First-principles data

Formula & Space group & System & Theory & Remark & Result \\
\hline
Ba₂SrTi₃O₉ & P4mm & +1% biaxial strain parallel to (100) & GGA-PBE & - & hole eff. mass (directional harmonic avg.) 1.311 m_0; strain energy 1.309 meV atom⁻¹; half-trace of the in-plane stress tensor (compression negative) 1.801 GPa \\
caesium tetrafluoroaluminate & I-4m2 & - & RPBE & - & computed energy band gap 6.54 eV \\
Pd₂GeSi & Pmn2₁ & - & GGA-PBEsol & - & volume 15.2 Å³ per atom \\
Fe₂Co₃Pt & Cmmm & - & MACE-MPA-0 (machine-learned potential) & without LO-TO splitting & highest phonon wavenumber at q = 0 (without LO–TO splitting) 243 1/cm \\